trigonal BaLa$_{2}$O$_{3}$ [P$\bar{3}$m1] | LDA+U | N(E) within ~0.2 eV of E$_{F}$ 0.362 states/eV per atom
tetragonal Si$_{2}$CGe [P$\bar{4}$m2], external pressure of 10 GPa | r²SCAN+D3(BJ)-ATM | N(E) within ~0.2 eV of E$_{F}$ 0.162 states/eV per atom | average Fermi velocity 5.021 10⁵ m/s